Calculated properties

Compound, Space group, System, Method, ΔHf [eV per atom]
Rb2FeNiF6, R3m, -, PBE+U, -2.71
Mg3ZnO4, P4/mmm, -, GGA-PBEsol, -2.41
W3MoGeSi7, Cm, -, GGA-PBEsol, -0.43
Al₂SeS, -, 2D form, GGA-PBEsol, -0.75